Computed values

With mBEEF, we obtain for Pt3PdIn2 (P4/mmm) a N(E) within ~0.2 eV of EF of 0.509 states/eV per atom. Calculations on Y2Ni3SnGe4 (P-4m2) (cell parameters taken from Y2Ni3AlGe4) with AM05 yield a N(E) within ~0.2 eV of EF of 0.316 states/eV per atom. With r2SCAN+SOC, we obtain for TaTiAlMo5 (I4mm) a N(E) within ~0.2 eV of EF of 0.867 states/eV per atom. With BEEF-vdW, we obtain for CoGe2 (C2/m) ((001) plane strained biaxially by +3%) a N(E) within ~0.2 eV of EF of 0.570 states/eV per atom. Calculations on FeRh2Al3 (P4/mmm) with optB88-vdW (remark: doubtful: the average over energy may be far from the value at the Fermi level itself, and can even change the other way) yield a N(E) within ~0.2 eV of EF of 0.511 states/eV per atom. With r2SCAN, we obtain for Pt5Cu (P-62m) a N(E) within ~0.2 eV of EF of 1.565 states/eV per atom and an energy relative to the Cmmm phase of 98.49 meV atom⁻¹. Calculations on Nb2CrMo (P4/mmm) with PBEsol yield a N(E) within ~0.2 eV of EF of 0.735 states/eV per atom and an average electron speed at the Fermi level of 6.312 10⁵ m/s. Calculations on VPt5 (P4/mmm) with PBEsol yield a N(E) within ~0.2 eV of EF of 1.165 states/eV per atom. Calculations on ZrSe3 (Cmcm) (-3% biaxial (010) strain at constant perpendicular cell length) with optB88-vdW yield a N(E) within ~0.2 eV of EF of 0.096 states/eV per atom. Calculations on Au5Co (Cmmm) with r2SCAN yield a N(E) within ~0.2 eV of EF of 0.318 states/eV per atom, a spin polarization near the Fermi level of -15.99 % and a largest local magnetic moment (spin contribution) of 1.988 μB. Calculations on H-phase Ti2AlC ((10-10) plane strained biaxially by +1.5%) with HSE06 yield a N(E) within ~0.2 eV of EF of 0.240 states/eV per atom, an energy relative to the unstrained structure of 6.913 meV atom⁻¹ and an average in-plane normal stress (+ tensile, − compressive) of 5.132 GPa. Calculations on Y3Pd2Hg4 (C2/m) with LDA yield a N(E) within ~0.2 eV of EF of 0.509 states/eV per atom. With LDA, we obtain for Ni3CoSn3 (Cm) a N(E) within ~0.2 eV of EF of 0.860 states/eV per atom, a spin polarization near the Fermi level of -28.39 % and a largest local magnetic moment (spin contribution) of 0.914 μB. Calculations on Zr5N4 (R-3m) (under 5 GPa pressure) with r2SCAN yield a N(E) within ~0.2 eV of EF of 0.448 states/eV per atom. With optB88-vdW, we obtain for Co4CuAg (P4/mmm) a N(E) within ~0.2 eV of EF of 0.946 states/eV per atom, a spin polarization near the Fermi level of -64.47 % and a largest local magnetic moment (spin contribution) of 1.585 μB. With vdW-DF-cx, we obtain for Pt2Pd3Ni3 (Pmmm) (cell parameters taken from Fe2Pd3Ni3) a N(E) within ~0.2 eV of EF of 1.524 states/eV per atom, a spin polarization near the Fermi level of -43.40 % and a largest local magnetic moment (spin contribution) of 0.665 μB.